crystal & symmetry & method & result \\
\hline
cubic Ra$_2$NiNpO$_6$ & Fm-3m, #225 & r2SCAN+U & abs(m$_{spin}$) on Ni (SOC) 1.68 μ_B; abs(m$_{spin}$) on Np (SOC) 1.12 μ_B; total spin mag. moment incl. SO coupling 2.94 μB per formula unit \\
cubic Ba$_4$Pu$_3$MoO$_{12}$ & Im-3m, #229 & DFT (r2SCAN) & abs(m$_{spin}$) on Pu (SOC) 3.34 μ_B; abs(m$_{spin}$) on Mo (SOC) 1.01 μ_B; total spin mag. moment incl. SO coupling 5.83 μB per formula unit \\